Simulation summary

r2SCAN run on BaGaGe in P63/mmc finished: bulk modulus B0 = 46 GPa
r2SCAN run on La3Ni2Pt13 in P6/mmm finished: electron occupation of the 5d subshell per platinum atom = 8.9, centre of gravity of the occupied Pt 5d states with respect to the Fermi energy = -3.40 eV
r2SCAN run on NbCo2Rh in P4/mmm finished: mean local plus induced spin moment per Co atom = 0.89 Bohr magnetons
r²SCAN+U run on Na7U5Si4O24 in P-1 finished: net magnetization = 0.021 T
r2SCAN run on PdInSb in F-43m finished: real part of the dielectric function at 633 nm = 11, ε2 at 633 nm = 26
r2SCAN run on Sr2AgAu6Ge in C2/m finished: ΔHf = -0.43 eV per atom
r2SCAN run on Ca2PdIn3 in Pmm2 finished: wavelength at the reflectance minimum = 670 nm, dip reflectivity R_dip = 57 %
r²SCAN+rVV10 run on C7H6ClNS in P21/c finished: absolute value of eQV_zz/h at the sulfur nucleus = 30.4 MHz, highest pure quadrupole resonance frequency of sulfur = 17.0 MHz, Cl-site Vzz = 34.6 ×10²¹ V/m², asymmetry parameter of the electric field gradient at Cl = 0.15, absolute value of eQV_zz/h at the chlorine nucleus = 68.4 MHz, highest pure quadrupole resonance frequency of chlorine = 34.3 MHz